Computed values

formula; case; method; remark; harmonic band position averaged over modes with intensities as weights [1/cm]
α-cristobalite SiO₂(101) slab bearing 4.9 single silanols (≡Si-OH) per square nanometer of surface; "band of the antisymmetric N-C stretch of CH3 bonded to N (mixed with the rock of CH3 bonded to N; 2 modes per cell) at the reacting site after the step O-SiMe3* + SiH(NMe2)3 → O-SiH(NMe2)2* + SiMe3(NMe2) (earlier: SiMe3(NMe2) binds at O-H and loses NMe2 as HNMe2), simulation cell of 1.6 nm²"; PBEsol; "such values missed their lab check in r2SCAN+rVV10; the product may have lower forms"; 1194